Compound & System & Functional & Remark & d$_{min}$(Al–O) [Å] & Largest bonded Al–O distance [Å] & Distance from surface Al to the bonded Cl atom of the adsorbate [Å] \\
\hline
clean α-Al$_{2}$O$_{3}$(0001) surface & surface Al atom (bonded to 3 O, and to Cl of the adsorbate; 0.3 Å above the adsorbate-free surface's top heavy atom) beside intact adsorbed WOCl4, at a coverage of 0.73/nm² & r²SCAN+rVV10 & partly dissociated, with a bond stretched by over 18%; at best metastable, as a reacted form is lower; a bond of the surface opens & 1.72 & 1.74 & 2.44 \\